{"compound": "Cl1 H2 Lu1 O2", "space_group": "P21/m", "system": "(010) facet, 3.5 Å film", "method": "HSE06 hybrid DFT", "EA [eV]": 1.58}
{"compound": "In1 P1 Rb1", "space_group": "C2/m", "system": "(010) facet, 4.2 Å film", "method": "r2SCAN meta-GGA", "EA [eV]": 1.52}
{"compound": "Se3 Tl2 Zr1", "space_group": "P21/m", "system": "(010) facet, 8.0 Å film", "method": "HSE03", "EA [eV]": 3.32}
{"compound": "Bi1 Ca1 Cl1 S2", "space_group": "C2/m", "system": "(100) facet, 6.6 Å film", "method": "WC", "EA [eV]": 4.00}
{"compound": "ordered Rb0.5Na0.5PbAs", "space_group": "P3m1", "system": "(11-20) facet, 10.7 Å film", "method": "HISS", "EA [eV]": 2.97}
{"compound": "K2HgTe2", "space_group": "C2/m", "system": "(110) surface, 14.6 Å film", "method": "DFT (PBEsol)", "EA [eV]": 1.87}
{"compound": "O8 W2 Zr1", "space_group": "P-3m1", "system": "ultrathin sheet, 1 layer", "method": "mBEEF", "EA [eV]": 5.66}
{"compound": "ordered ZrSnS3.5Se0.5", "space_group": "Pm", "system": "ultrathin sheet, 1 layer", "method": "DFT-LDA", "EA [eV]": 6.40}
{"compound": "wolframite-type NiMoO4", "system": "(001) facet, 9.7 Å film", "method": "r2SCAN meta-GGA", "remark": "not the ground state", "EA [eV]": 5.63}
{"compound": "Cu1 Se2 Y1", "space_group": "P3m1", "system": "(11-20) facet, 4.0 Å film", "method": "AM05", "EA [eV]": 3.08}
{"compound": "ordered Hf0.5Ti0.5SiO4", "space_group": "Immm", "system": "(010) facet, 9.4 Å film", "method": "DFT (PBEsol)", "EA [eV]": 6.58}
{"compound": "Ag1 In1 S2", "space_group": "Pna21", "system": "(100) facet, 7.0 Å film", "method": "HSE06 hybrid DFT", "EA [eV]": 4.30}
{"compound": "ordered Mg0.5Hg0.5S", "space_group": "Pmc21", "system": "(110) facet, 10.6 Å film", "method": "r2SCAN meta-GGA", "EA [eV]": 4.26}
{"compound": "SrTeO4", "space_group": "C2/c", "system": "(001) surface, 8.2 Å film", "method": "r2SCAN meta-GGA", "EA [eV]": 4.19}
{"compound": "ordered AuBr0.5I0.5", "space_group": "P42cm", "system": "ultrathin sheet, 2 layers", "method": "r²SCAN+D3(BJ)", "remark": "doubtful", "EA [eV]": 2.97}
{"compound": "Ga2STe2", "space_group": "Imm2", "system": "(100) surface, 12.3 Å film", "method": "DFT-LDA", "EA [eV]": 4.05}
{"compound": "Zr3N4", "space_group": "R-3m", "system": "(11-20) surface, 5.1 Å film", "method": "HISS", "EA [eV]": 1.96}
{"compound": "Mg1 Pb2 S1 Se2", "space_group": "P3m1", "system": "(11-20) facet, 10.2 Å film", "method": "vdW-DF2", "EA [eV]": 3.53}
{"compound": "Cd2 Mg1 O3", "space_group": "Cmc21", "system": "(100) facet, 15.8 Å film", "method": "DFT (PBEsol)", "EA [eV]": 5.04}
{"compound": "Rh1 S3 Sb1", "system": "ultrathin sheet", "method": "optB86b-vdW", "EA [eV]": 4.91}
{"compound": "tetragonal WO3", "space_group": "P4/ncc", "system": "(101) facet, 6.6 Å film", "experimental value": "WO3 (P21/c): electron affinity 6.4 eV", "method": "DFT (PBEsol)", "EA [eV]": 6.15}
{"compound": "Pt1 S2", "system": "ultrathin sheet", "method": "vdW-DF-C09", "EA [eV]": 4.56}
{"compound": "As1 Se2", "space_group": "C2", "system": "ultrathin sheet, 2 layers", "method": "r2SCAN meta-GGA", "remark": "doubtful", "EA [eV]": 3.61}
{"compound": "Cr1 O4 U1", "space_group": "P21/c", "system": "(001) facet, 8.0 Å film", "method": "r2SCAN meta-GGA", "remark": "doubtful", "EA [eV]": 3.17}